Calculated properties

[r2SCAN] RbAgTe in P4/nmm, tetragonal: electron effective mass = 0.19 electron masses
[r2SCAN] NaSbO2 in C2/c, monoclinic: highest vibration at Γ, without the longitudinal shift = 613 cm⁻¹, frequency of the strongest Raman line = 54 cm⁻¹, scattering efficiency of the strongest Raman line above 50 cm⁻¹ = 1754.4 10⁻⁹ per cm and steradian, scattering efficiency of all the Raman lines above 50 cm⁻¹, longitudinal ones aside = 3310.9 10⁻⁹ per cm and steradian, share of the strongest Raman line in the area of all above 50 cm⁻¹, longitudinal ones aside = 53 %
[r2SCAN] Mg5Ga3 in I4/mcm, tetragonal: magnetic moment = 0.0 μB per atom
[PBEsol, Reuss's bound at 300 K] ScAl2C2 in P-3m1, trigonal: Reuss bulk modulus at 300 K by PBEsol = 157.8 GPa